First-principles data

1. Al(MeC(NMe)2)(CH3)2 adsorbed on Al-terminated NiAl(100), Me-amd: N,N'-dimethylacetamidinate: r2SCAN+rVV10//rev-vdW-DF2 (remark: the same calculation in rev-vdW-DF2 missed its lab check on binding energies; some starts fell apart, so it may be short-lived) free energy of adsorption with harmonic vibrational contributions at 200 °C and 10 Pa -1.60 eV, free energy of adsorption with harmonic vibrational contributions at 300 °C and 10 Pa -1.23 eV, free energy of adsorption with harmonic vibrational contributions at 400 °C and 10 Pa -0.87 eV
2. CF4/Rh(100) adsorption system: r2SCAN+rVV10//rev-vdW-DF2 (remark: the same calculation in rev-vdW-DF2 missed its lab check on binding energies) free energy of adsorption with harmonic vibrational contributions at 200 °C and 10 Pa 0.81 eV, free energy of adsorption with harmonic vibrational contributions at 300 °C and 10 Pa 1.01 eV, free energy of adsorption with harmonic vibrational contributions at 400 °C and 10 Pa 1.21 eV
3. AlHI2 adsorbate on Al/Cu-terminated η2-CuAl(001) slab (axes b < c < a): r2SCAN+rVV10//rev-vdW-DF2 (remark: the same calculation in rev-vdW-DF2 missed its lab check on binding energies) free energy of adsorption with harmonic vibrational contributions at 200 °C and 10 Pa -1.08 eV, free energy of adsorption with harmonic vibrational contributions at 300 °C and 10 Pa -0.81 eV, free energy of adsorption with harmonic vibrational contributions at 400 °C and 10 Pa -0.54 eV
4. AlH2Cl(ads) on Ni2Al3(10-11) with Al termination: optB88-vdW//rev-vdW-DF2 (remark: the same calculation in rev-vdW-DF2 missed its lab check on binding energies) free energy of adsorption with harmonic vibrational contributions at 200 °C and 10 Pa -1.08 eV, free energy of adsorption with harmonic vibrational contributions at 300 °C and 10 Pa -0.83 eV, free energy of adsorption with harmonic vibrational contributions at 400 °C and 10 Pa -0.58 eV